Simulation summary

crystal; case; functional; remark; minimum F-Hf distance between adsorbate F and surface Hf [Å]; minimum H-bond length, surface N-H···F (H···acceptor distance) [Å]; largest change in Cl–F bond distance upon adsorption [Å]
ClF3 on aminated m-HfO2(001) (3.8 bridging NH2 and 3.8 bridging OH per nm²); undissociated, 0.95 molecules/nm²; r2SCAN+rVV10; "the surface is metastable, as it has a lower form; at best metastable, as a reacted form is lower in r2SCAN+rVV10"; 2.27; 2.17; 0.201